Calculated properties

Compound, Space group, System, Method, Result
C, No. 227, +1% biaxial strain parallel to (111), AIREBO (force field), "energy relative to the unstrained cell 4.786 meV/atom; mean in-plane stress, positive in tension 13.26 GPa"
WVSeTe3, P3m1, +2.4% biaxial strain in the (0001) plane, rev-vdW-DF2, lattice constant a 3.570 Å; lattice constant c 13.51 Å; density 7.758 g/cm³; mean distance to the nearest neighbour 2.674 Å; shortest distance from Se to its first shell of neighbours 2.592 Å; longest distance from Se to its first shell of neighbours 2.592 Å
Al5GaP6, P31m, "+1.6% biaxial strain in the (0001) plane, other dimensions held", r²SCAN+D3(BJ)-ATM, "energy relative to the unstrained cell 7.241 meV/atom; mean in-plane stress, positive in tension 3.446 GPa"
InGaP2, P3m1, -, DFT-PBE, density 4.333 g/cm³; mean distance to the nearest neighbour 2.437 Å; lattice constant a 4.042 Å; lattice constant c 6.677 Å; mean distance from the P site to its 4 nearest neighbours 2.486 Å